Simulation summary

When the (C<sub>Al</sub>–N<sub>O</sub>) defect complex in α-Al<sub>2</sub>O<sub>3</sub> (R-3c, No. 167) (charge -1, spin 1/2, about C1 symmetry, nucleus: Al with 5 O at 1.87 to 1.99 Å and 1 N at 2.01 Å, 2.87 Å from the atom with the most spin) is calculated with r2SCAN on HSE06 geometries (remark: this charge is never the stable one; the sign means little, as η is near 1), the aluminum-27 nuclear quadrupole coupling eQV_zz/h is -3.23 MHz.

We ran DFT-HSE06 on O on N's site next to a vacancy of Al in wurtzite AlN (P63mc) (charge 0, spin 1, about Cs symmetry, nucleus: Al with 4 N at 1.83 to 1.92 Å, 4.54 Å from the atom with the most spin) and found that its aluminum-27 nuclear quadrupole coupling eQV_zz/h is -6.11 MHz, its η<sub>EFG</sub> is 0.32, its Voronoi atomic spin population ρ is 0.002 electrons, its N<sub>s</sub>↑ − N<sub>s</sub>↓ in the atom's PAW sphere is -0.001 electrons, its p-orbital spin population in the atom's PAW sphere is -0.001 electrons and its d-orbital spin population in the atom's PAW sphere is 0.002 electrons.